Simulation summary

[r2SCAN meta-GGA] Pd-Cu-Ga compound PdCu5Ga2 (space group P-4m2, tetragonal), (111) slab: work function = 4.6 eV
[r2SCAN meta-GGA] Zr2Ta3Ge4 (zirconium tantalum germanide) (space group Pnma, orthorhombic), (121) slab: work function = 4.4 eV
[r2SCAN meta-GGA] Nb10C7 (niobium carbide) (space group C2/m, monoclinic), (130) slab: work function = 3.2 eV
[r2SCAN meta-GGA] TiGe (titanium germanide) (space group P2_13, cubic), (201) slab: work function = 4.1 eV